{"compound": "AgBaYSe3", "space_group": "Cmcm", "method": "HSE06", "calculated minimum vertical gap between the valence and conduction bands [eV]": 2.40}
{"compound": "rhombohedral gallium sulfide (GaS)", "space_group": "R-3m, no. 166", "method": "r2SCAN+rVV10", "mass density [g/cm^3]": 3.92, "energy relative to the most stable decomposition products [meV/atom]": 6, "observed": "GaS (P63/mmc): density 3.86 g/cm³ (298 K)"}
{"compound": "monoclinic Be₂PN₃", "space_group": "Cc, no. 9", "method": "PBE", "mass density [g/cm^3]": 3.18, "energy relative to the most stable decomposition products [meV/atom]": 2, "cohesive energy [eV/atom]": 5.44}
{"compound": "orthorhombic TeOF₂", "space_group": "Pnma, no. 62", "method": "DD-r2SCANH with spin-orbit coupling", "bandgap difference (lowest direct − fundamental, DD-r2SCANH) [eV]": 0.00}
{"compound": "monoclinic BaFe₂TeSe₂", "space_group": "Pm, no. 6", "method": "r2SCAN", "magnetic moment [μ_B/atom]": 0.00}
{"compound": "triclinic NaNbOBr₄", "space_group": "P1, no. 1", "method": "r2SCAN+rVV10", "V/N [Å³ per atom]": 26.6}
{"compound": "rhombohedral bismuth manganese oxide (BiMnO₃)", "space_group": "R-3, no. 148", "method": "r2SCAN+U", "mass density [g/cm^3]": 8.36, "observed": "BiMnO3 (perovskite): density 8.43 g/cm³ (from unit-cell volume)"}
{"compound": "monoclinic thallium barium tin sulfide (Tl₂BaSnS₄)", "space_group": "Cc, no. 9", "method": "r2SCAN+rVV10", "formation energy from the elements [eV/atom]": -1.01}